MgIrSn (F-43m) by r²SCAN -> interband ε2 (3 eV) 8.9, interband ε2 (5 eV) 5.7